When the reaction [C2H3O2]* + HfCp2Cl2 → Cl* + [C2H3O2]Hf(C5H5)2Cl* (HfCp2Cl2 = dichlorobis(cyclopentadienyl)hafnium) at a full inhibitor layer of acetic acid (bound by AcOH → C2H3O2* + ½ H2; 6.7 per nm²) on clean Cu(111) surface (1.48 nm² periodic slab model) is calculated with r2SCAN+rVV10 (remark: a surface atom is drawn up, over an unknown barrier; an unconfirmed saddle), the Bader atomic charge of the Cu atom taking part in the reaction, at the transition state is 0.76 e, the Bader atomic charge of the O atom taking part in the reaction, at the transition state is -1.27 e, the Bader atomic charge of the Hf atom taking part in the reaction, at the transition state is 2.27 e and the Bader atomic charge of the Cl atom taking part in the reaction, at the transition state is -0.68 e.